{"formula": "N3≡Ga• + SH near the polar-face SiO2/GaN interface", "case": "0.7 Å into the GaN from interface 1, the Ga face, (0001), of GaN against SiO2", "xc": "HISS", "remark": "one site in one model; the site was built around H, so may be tight; a lower structure may be missing; the passivant also bonds to other atoms; a nearby site is lower; a lower state of another sort isn't counted; its depth differs with its charge; not checked against measurements", "binding energy (positive if bound) relative to a free SH radical (Fermi level at the VBM of GaN) [eV]": 2.58}
{"formula": "a C dangling bond (backed by three C, a C on a Si site of the top layer) with added SH near the interface of SiO2 on the polar faces of 4H-SiC (model 4)", "case": "1.1 Å into the 4H-SiC from interface 1, the Si face, (0001), of 4H-SiC against SiO2", "xc": "HISS", "remark": "one site in one model; the site was built around H, so may be tight; a lower structure may be missing; its depth differs with its charge; not checked against measurements", "binding energy (positive if bound) relative to a free SH radical (charge +1 before and after) [eV]": 0.23, "binding energy (positive if bound) relative to a free SH radical (charge 0 before and after) [eV]": 1.81, "binding energy (positive if bound) relative to a free SH radical (Fermi level at mid-gap of 4H-SiC) [eV]": 1.81, "binding energy (positive if bound) relative to a free SH radical (Fermi level at the CBM of 4H-SiC) [eV]": 1.81}